Computed values

- Si(111) capped by a monolayer of Cl, one on each topmost Si, etch step (*Si)3SiCl + Br(g) → (*Si)2SiBrCl + *Si• (Br• breaking the Si-Si back bond), 1.15 nm² cell: HSE06-D3(BJ)//r2SCAN+rVV10 with a CCSD(T) cluster correction (remark: this method missed its lab check on barriers; semilocal DFT tends to lower or remove radicals' barriers; without the halogen atom's spin-orbit coupling) saddle-point energy relative to the separated reactants 1.29 eV
- Ta$_{3}$N$_{5}$ in the amorphous state, reaction Ta-N + H2 → Ta-H + H-N of one molecule with one Ta-N bond, at one 2.01 Å bond picked as typical, with the attacked Ta bonded to 6 N, and the leaving N to 4 Ta at angles of 87°, 94° and 152° to the bond: r2SCAN+rVV10 (remark: barely checked against measurements; a learned potential made the glass; probably about 0.2 eV too low, to judge by coupled cluster on molecules; the search is unsure in glasses with a metal; the attacked bond doesn't fully break) ΔE‡ (relative to the separated gas molecule and glass) 1.92 eV, activation barrier ΔE‡ referenced to the molecule's most stable precursor state at the bond 1.61 eV
- Hf$_{2}$Si$_{2}$O$_{5}$N$_{2}$ in the amorphous state, reaction Hf-O + H2 → Hf-H + H-O of one molecule with one Hf-O bond, at one 2.21 Å bond picked for a low transition state, with the attacked Hf bonded to 6 O, and the leaving O to 3 Hf at angles of 99° and 137° to the bond: r2SCAN+rVV10 (remark: barely checked against measurements; a learned potential made the glass; other bonds change too; probably about 0.2 eV too low, to judge by coupled cluster on molecules; the search is unsure in glasses with a metal; the attacked bond doesn't fully break; a higher saddle may lie on the way) ΔE‡ (relative to the separated gas molecule and glass) 0.68 eV, activation barrier ΔE‡ referenced to the molecule's most stable precursor state at the bond 0.91 eV
- Nb$_{2}$O$_{5}$ in the amorphous state, reaction Nb-O + CH3OH → Nb-OCH3 + H-O of one molecule with one Nb-O bond, lowest found in a search over such bonds: r2SCAN on r2SCAN+rVV10 geometries (remark: barely checked against measurements; a learned potential made the glass; probably about 0.2 eV too low, to judge by coupled cluster on molecules; the search is unsure in glasses with a metal; the attacked bond doesn't fully break) ΔE‡ (relative to the separated gas molecule and glass) 0.00 eV
- fluorinated bixbyite In2O3(111), with 3.4 F per nm², ligand transfer F* + SiCl3(CH3) → Cl* + SiFCl2(CH3), which hands Cl to a top In atom (originally bonded to 3 O and 3 F), 1.78 nm² cell: HSE06-D3(BJ)//r2SCAN+rVV10 (remark: r2SCAN+rVV10 missed its lab check on barriers) saddle-point energy relative to the separated reactants 0.19 eV, reverse activation energy from the adsorbed products 1.84 eV
- BPSG oxide with atomic ratios B/Si = 3/14 and P/Si = 2/14 (simulation cell Si$_{28}$B$_{6}$P$_{4}$O$_{75}$), reaction Si-O + CH3OH → Si-OCH3 + H-O of one molecule with one Si-O bond, at one 1.61 Å bond picked as typical, with the attacked Si bonded to 4 O, and the leaving O to 2 Si at an angle of 137° to the bond: PBE0-D3(BJ) on r2SCAN+rVV10 geometries (remark: barely checked against measurements; the glass is a bond-switching model; probably about 0.2 eV too low, to judge by coupled cluster on molecules; the highest of 2 saddles) ΔE‡ (relative to the separated gas molecule and glass) 1.77 eV, activation barrier ΔE‡ referenced to the molecule's most stable precursor state at the bond 1.57 eV
- a-Si:H (10% H, H$_{12}$Si$_{108}$ cell), reaction Si-H + CH3OH → Si-OCH3 + H2 of one molecule with one Si-H bond, at one 1.5 Å bond picked for a low transition state, with the attacked Si bonded to H at 1.50, Si at 2.35, Si at 2.45 and Si at 2.49 Å, and the leaving H to 1 Si: r2SCAN on r2SCAN+rVV10 geometries (remark: barely checked against measurements; a learned potential made the glass; other bonds change too; some cells of the glass have a lower form; probably about 0.2 eV too low, to judge by coupled cluster on molecules; counted from a lower form of the glass) ΔE‡ (relative to the separated gas molecule and glass) 1.62 eV
- amorphous Si$_{46}$N$_{32}$C$_{26}$H$_{28}$ (SiCN:H, [H] = 21 at.%), reaction Si-C + H2 → Si-H + H-C of one molecule with one Si-C bond, at one 1.9 Å bond picked for a low product, with the attacked Si bonded to 2 N and 2 C, and the leaving C to 3 Si at angles of 110° and 117° to the bond: r2SCAN on r2SCAN+rVV10 geometries (remark: barely checked against measurements; the glass is a bond-switching model; other bonds change too; this glass's gap and easiest reactions may be those of defects; probably about 0.2 eV too low, to judge by coupled cluster on molecules) ΔE‡ (relative to the separated gas molecule and glass) 2.53 eV, activation barrier ΔE‡ referenced to the molecule's most stable precursor state at the bond 1.64 eV
- Si$_{52}$N$_{56}$H$_{16}$ model of Si-rich a-SiN:H with 13% hydrogen content, reaction Si-N + HCl → Si-Cl + H-N of one molecule with one Si-N bond, at one 1.76 Å bond picked for a low transition state, with the attacked Si bonded to 3 N and 1 Si, and the leaving N to 3 Si at angles of 106° and 117° to the bond: rev-vdW-DF2 on r2SCAN+rVV10 geometries (remark: barely checked against measurements; the glass is a bond-switching model; probably about 0.2 eV too low, to judge by coupled cluster on molecules; the highest of 2 saddles; the attacked bond doesn't fully break) ΔE‡ (relative to the separated gas molecule and glass) -0.12 eV, activation barrier ΔE‡ referenced to the molecule's most stable precursor state at the bond 0.27 eV
- Si$_{2}$N$_{2}$O in the amorphous state, reaction Si-O + H2S → Si-SH + H-O of one molecule with one Si-O bond, at one 1.63 Å bond picked for a low transition state and for a low product, with the attacked Si bonded to 3 O and 1 N, and the leaving O to 2 Si at an angle of 120° to the bond: PBE0-D3(BJ) on r2SCAN+rVV10 geometries (remark: barely checked against measurements; a learned potential made the glass; probably about 0.2 eV too low, to judge by coupled cluster on molecules; the attacked bond doesn't fully break) ΔE‡ (relative to the separated gas molecule and glass) 0.53 eV, activation barrier ΔE‡ referenced to the molecule's most stable precursor state at the bond 0.60 eV
- amorphous Si$_{44}$O$_{66}$ cell representing SiOₓ at x = 1.5, reaction Si-O + NH3 → Si-NH2 + H-O of one molecule with one Si-O bond, at one 1.63 Å bond picked for a low product, with the attacked Si bonded to 4 O, and the leaving O to 2 Si at an angle of 153° to the bond: rev-vdW-DF2 on r2SCAN+rVV10 geometries (remark: barely checked against measurements; the glass is a bond-switching model; probably about 0.2 eV too low, to judge by coupled cluster on molecules) ΔE‡ (relative to the separated gas molecule and glass) 0.78 eV, activation barrier ΔE‡ referenced to the molecule's most stable precursor state at the bond 1.08 eV
- GeS$_{2}$ in the amorphous state, reaction S-S + CH3OH → S-OCH3 + H-S of one molecule with one S-S bond, at one 2.06 Å bond picked as typical, with the attacked S bonded to 1 S and 1 Ge, and the leaving S to 2 S at an angle of 107° to the bond: r2SCAN on r2SCAN+rVV10 geometries (remark: barely checked against measurements; a learned potential made the glass; probably about 0.2 eV too low, to judge by coupled cluster on molecules) ΔE‡ (relative to the separated gas molecule and glass) 3.29 eV, activation barrier ΔE‡ referenced to the molecule's most stable precursor state at the bond 3.48 eV
- a-SiOCN (11 at.% H, Si$_{40}$O$_{40}$N$_{18}$C$_{10}$H$_{14}$ supercell), reaction Si-N + CH3OH → Si-OCH3 + H-N of one molecule with one Si-N bond, at one 1.72 Å bond picked for a low transition state, with the attacked Si bonded to 1 O and 3 N, and the leaving N to 1 H and 2 Si at angles of 116° and 116° to the bond: rev-vdW-DF2 on r2SCAN+rVV10 geometries (remark: barely checked against measurements; the glass is a bond-switching model; probably about 0.2 eV too low, to judge by coupled cluster on molecules; the attacked bond doesn't fully break) ΔE‡ (relative to the separated gas molecule and glass) 0.06 eV, activation barrier ΔE‡ referenced to the molecule's most stable precursor state at the bond 0.99 eV
- SiO$_{2}$ glass of ordinary density modelled by the bond-switching method, reaction Si-O + HCl → Si-Cl + H-O of one molecule with one Si-O bond, at one 1.62 Å bond picked for a low transition state, with the attacked Si bonded to 4 O, and the leaving O to 2 Si at an angle of 122° to the bond: r2SCAN on r2SCAN+rVV10 geometries (remark: barely checked against measurements; the glass is a bond-switching model; probably about 0.2 eV too low, to judge by coupled cluster on molecules; the attacked bond doesn't fully break) ΔE‡ (relative to the separated gas molecule and glass) 0.77 eV, activation barrier ΔE‡ referenced to the molecule's most stable precursor state at the bond 0.60 eV
- amorphous Zr2Al2O7, reaction Al-O + H2 → Al-H + H-O of one molecule with one Al-O bond, at one 1.86 Å bond picked for a low transition state, with the attacked Al bonded to 5 O, and the leaving O to 2 Al and 2 Zr at angles of 90°, 132° and 140° to the bond: r2SCAN+rVV10 (remark: barely checked against measurements; a learned potential made the glass; probably about 0.2 eV too low, to judge by coupled cluster on molecules; the search is unsure in glasses with a metal) ΔE‡ (relative to the separated gas molecule and glass) 1.26 eV, activation barrier ΔE‡ referenced to the molecule's most stable precursor state at the bond 0.33 eV
- TeO$_{2}$ in the amorphous state, reaction Te-O + NH3 → Te-NH2 + H-O of one molecule with one Te-O bond, mean over 3 typical bonds: r2SCAN+rVV10 (remark: barely checked against measurements; a learned potential made the glass; probably about 0.2 eV too low, to judge by coupled cluster on molecules; many such bonds gave no path; at some sites the attacked bond doesn't fully break; at some sites a higher saddle may lie on the way) ΔE‡ (relative to the separated gas molecule and glass) 1.64 eV
- organosilicate glass (SiCOH) with one methyl group to each Si (modelled as Si22C22O33H66), reaction Si-O + H2S → Si-SH + H-O of one molecule with one Si-O bond, at one 1.65 Å bond picked for a low product, with the attacked Si bonded to 3 O and 1 C, and the leaving O to 2 Si at an angle of 128° to the bond: rev-vdW-DF2 on r2SCAN+rVV10 geometries (remark: barely checked against measurements; the glass is a bond-switching model; probably about 0.2 eV too low, to judge by coupled cluster on molecules) ΔE‡ (relative to the separated gas molecule and glass) 1.61 eV, activation barrier ΔE‡ referenced to the molecule's most stable precursor state at the bond 1.79 eV
- amorphous WO3, reaction W-O + HCl → W-Cl + H-O of one molecule with one W-O bond, at one 1.7 Å bond picked for a low transition state, with the attacked W bonded to 5 O, and the leaving O to 1 W: r2SCAN+rVV10 (remark: barely checked against measurements; a learned potential made the glass; other bonds change too; its cells are open ones, with large voids; probably about 0.2 eV too low, to judge by coupled cluster on molecules; the search is unsure in glasses with a metal; the attacked bond doesn't fully break) ΔE‡ (relative to the separated gas molecule and glass) -0.22 eV, activation barrier ΔE‡ referenced to the molecule's most stable precursor state at the bond 0.20 eV
- organosilicate glass (SiCOH) with CH2 as a quarter of its bridges (modelled as Si32C16O48H32), reaction Si-C + H2S → Si-SH + H-C of one molecule with one Si-C bond, lowest found in a search over such bonds: PBE0-D3(BJ) on r2SCAN+rVV10 geometries (remark: barely checked against measurements; the glass is a bond-switching model; probably about 0.2 eV too low, to judge by coupled cluster on molecules) ΔE‡ (relative to the separated gas molecule and glass) 1.79 eV
- CaMgSi$_{2}$O$_{6}$ in the amorphous state, reaction Si-O + NH3 → Si-NH2 + H-O of one molecule with one Si-O bond, at one 1.68 Å bond picked as typical, with the attacked Si bonded to 4 O, and the leaving O to 2 Si and 1 Ca at angles of 89° and 124° to the bond: PBE0-D3(BJ) on r2SCAN+rVV10 geometries (remark: barely checked against measurements; a learned potential made the glass; other bonds change too; probably about 0.2 eV too low, to judge by coupled cluster on molecules; the search is unsure in glasses with a metal; the highest of 2 saddles; includes a lasting rearrangement of the glass) ΔE‡ (relative to the separated gas molecule and glass) 2.09 eV
- amorphous SiC:H dielectric whose H atomic fraction is 42% (represented by Si$_{40}$C$_{44}$H$_{60}$), reaction Si-C + HBr → Si-Br + H-C of one molecule with one Si-C bond, at one 1.89 Å bond picked for a low product, with the attacked Si bonded to 4 C, and the leaving C to 1 H and 3 Si at angles of 84°, 113° and 116° to the bond: rev-vdW-DF2 on r2SCAN+rVV10 geometries (remark: barely checked against measurements; the glass is a bond-switching model; probably about 0.2 eV too low, to judge by coupled cluster on molecules) ΔE‡ (relative to the separated gas molecule and glass) 1.59 eV, activation barrier ΔE‡ referenced to the molecule's most stable precursor state at the bond 1.26 eV
- La$_{2}$Si$_{2}$O$_{7}$ in the amorphous state, reaction Si-O + H2 → Si-H + H-O of one molecule with one Si-O bond, at one 1.63 Å bond picked as typical, with the attacked Si bonded to 4 O, and the leaving O to 1 Si and 2 La at angles of 103° and 134° to the bond: r2SCAN+rVV10 (remark: barely checked against measurements; a learned potential made the glass; other bonds change too; probably about 0.2 eV too low, to judge by coupled cluster on molecules; the search is unsure in glasses with a metal; the highest of 2 saddles) ΔE‡ (relative to the separated gas molecule and glass) 2.55 eV
- amorphous Si$_{3}$N$_{4}$ slab bearing 4.3 NH$_{2}$ and 4.3 NH per square nanometer of surface, etch step (*N)2(*NH)Si(NH2) + HF(g) + HF(g) → (*N)2SiF(NH2)···*NH2 + HF(g) (HF adding across the Si-N back bond (to *NH), with a second HF as the proton's relay), at the Si that starts bonded to N at 1.71, N at 1.71, N at 1.81 and N at 1.85 Å, 1.16 nm² cell: r2SCAN+rVV10 (remark: this method missed its lab check on barriers; a higher saddle may lie on the way; its edge-sharing tetrahedra may be unusually reactive; one patch of a glass that a learned potential made; one site of one small amorphous model; other bonds change too; the saddle covers only a later part of the step; the surface is metastable, as it has a lower form) saddle-point energy relative to the separated-reactant asymptote -0.78 eV
- Al$_{3}$O$_{3}$N in the amorphous state, reaction Al-O + HBr → Al-Br + H-O of one molecule with one Al-O bond, mean over 2 typical bonds: rev-vdW-DF2 on r2SCAN+rVV10 geometries (remark: barely checked against measurements; a learned potential made the glass; probably about 0.2 eV too low, to judge by coupled cluster on molecules; the search is unsure in glasses with a metal; many such bonds gave no path; the molecule may have easier ways to react; at some sites the attacked bond doesn't fully break) ΔE‡ (relative to the separated gas molecule and glass) 4.49 eV